DFT results

compound, space group, case, method, remark, result
CuCdAlS3, Cm, -, "AMSET without the carriers' screening of phonons (r2SCAN's bands fitted to HSE06's, with spin-orbit coupling)", -, "POP share of the total hole scattering rate at 600 K (pure crystal) 92 %; p-type power factor anisotropy at 600 K (AMSET, best-axis peak over worst-axis value at the same doping) 60.4; doping-optimised p-type AMSET power factor along the most favourable axis at 600 K 21.3 μW/(cm K²); hole conductivity σp from AMSET (10¹⁹ holes/cm³, 600 K) 12 S/cm; μp from AMSET at 600 K and 10¹⁹ holes/cm³ 7 cm2/V·s"
kappa-Hf9Mo4B, -, -, G₀W₀@r2SCAN, -, G0W0 band narrowing at the Fermi level (r2SCAN starting point) 1 %; occupied band width W_occ (G0W0 starting from r²SCAN) 6.01 eV; G0W0 quasiparticle weight at the Fermi level (r2SCAN starting point) 0.716
SrNiSn2, Cmcm, -, DFT-r2SCAN, -, volume 24.4 A^3/atom
MgInF5 (001) surface, C2/c, -, DFT-r2SCAN, perhaps lowered by a distortion, γ_surf 0.26 J/m²
Cd3BeS4, Pmn21, temperature: 300, DFT-r2SCAN, -, phonon thermal conductivity along the c axis at room temperature from r2SCAN Boltzmann transport calculations 6.00 W m-1 K-1
CaB2C2, I4/mcm, -, r2SCAN+rVV10, -, bulk modulus B0 145 GPa
geikielite (magnesium titanium trioxide), -, (10-14) facet, r2SCAN+U, -, VBM depth below vacuum 7.16 eV
ordered Mg0.25Cd0.75Te, I-42m, "temperature: 300, grain: 20", DFT-r2SCAN, -, "maximum directional lattice thermal conductivity at room temperature from the Boltzmann transport equation with r2SCAN 4.56 W m-1 K-1; r2SCAN-BTE orientationally averaged lattice thermal conductivity at room temperature in the isotopically pure limit 4.57 W m-1 K-1; four-phonon scattering fraction for heat-carrying modes at room temperature from the Boltzmann transport equation with r2SCAN 24.5 %; thermal-conductivity-weighted median phonon mean free path at room temperature from r2SCAN BTE calculations 189.4 nm; lattice contribution to the thermal conductivity along a at room temperature (Boltzmann transport, r2SCAN functional) 4.56 W m-1 K-1; b-axis lattice thermal conductivity at room temperature from the Boltzmann transport equation with r2SCAN 4.56 W m-1 K-1"
ZnSc2Se4, Fd-3m, "carriers: electrons, level: amset, length: 16, thickness: 5, oxide: 1, gates: 2, supply: 0.7, off: -8", DFT-r2SCAN, with a gap too narrow to bar tunnelling, inverse subthreshold slope of the n-channel FET 71 mV per decade; NMOS DIBL 62 mV/V
Ba5YO6, C2/m, -, DFT-r2SCAN, -, "smallest eigenvalue of the plasma frequency tensor 2.09 eV; ωp,mid/ωp,max (principal values) 0.77; integrated solar absorptance A_sol of an optically flat surface 70 %; T_vis (daylight, 10 nm thick film) 97 %; localised surface plasmon Q factor (−ε1/ε2) for 633 nm light 0.00; reflectivity at 633 nm 2 %"
YCCl, C2/m, -, rev-vdW-DF2, -, density ρ 3.86 g/cm3; ΔE vs. competing phases 17 meV per atom; DOS at the Fermi level 0.27 per eV per atom
SrGa2Sb2 (210) surface, P2/m, -, DFT-r2SCAN, -, γ_surf 0.40 J/m²
Li3Ca2SbO6, C2/m, -, DFT-r2SCAN, -, magnetic moment 0.00 μB per atom
Mg5Rh6Ge, Immm, -, DFT-r2SCAN, -, magnetic moment 0.00 μB per atom
ZrW2O8, C2/c, -, DFT-r2SCAN, -, heat of formation -2.67 eV per atom
ZnCrF5, P-1, -, r2SCAN+U, -, shear modulus 29 GPa; Young's modulus 72 GPa
Sc2Rh3Zn, P-3m1, -, DFT-r2SCAN, -, heat of formation -0.94 eV per atom
SrCoRuO5, C2/c, -, r2SCAN+U, -, volume 12.9 A^3/atom
Pr4GaGe3, Pmm2, -, DFT-PBEsol, -, shear modulus 44 GPa; Young's modulus 109 GPa
MgZnS2, P-4m2, -, Boltzmann equation in r2SCAN, -, "coherence fraction κC/(κP + κC) at room temperature from r2SCAN BTE calculations 1.00 %; ratio of κL in the most conductive direction to that in the least conductive at room temperature (Boltzmann transport, r²SCAN) 1.26; r2SCAN BTE phonon thermal conductivity κph in the direction of poorest heat conduction at room temperature 15.10 W m-1 K-1; r2SCAN Boltzmann-equation mean phonon linewidth relative to frequency at room temperature 1.00 %; r2SCAN direction-averaged lattice thermal conductivity κL at room temperature 17.7 W m-1 K-1"
beta-elemental gallium, -, -, DFT-r2SCAN, -, magnetic moment 0.00 μB per atom
ordered MgSiAs0.5P1.5, C2, -, Boltzmann equation in r2SCAN, -, "coherence fraction κC/(κP + κC) at room temperature from r2SCAN BTE calculations 0.53 %; ratio of κL in the most conductive direction to that in the least conductive at room temperature (Boltzmann transport, r²SCAN) 1.21; r2SCAN BTE phonon thermal conductivity κph in the direction of poorest heat conduction at room temperature 18.42 W m-1 K-1; r2SCAN average phonon linewidth-to-frequency ratio at room temperature 0.6 %; r2SCAN direction-averaged lattice thermal conductivity κL at room temperature 19.91 W m-1 K-1"
Cu2MgSiSeS3, Cm, -, ensemble Monte Carlo (on r2SCAN's valleys corrected by HSE06), -, electron v_avg from x = 0 to 50 nm under an applied field of 100 kV/cm 1.84 10⁷ cm/s; electron vd (100 kV/cm) 1.18 10⁷ cm/s
CaFe6Ga6, Immm, -, DFT-r2SCAN, the magnetic order is undecided, maximum on-site magnetic moment 2.51 Bohr magnetons; μ0M 0.00 T; magnitude of the spin polarization at the Fermi level 0.00 %; FM stabilisation energy against the most favourable competing order 0.0 meV per magnetic atom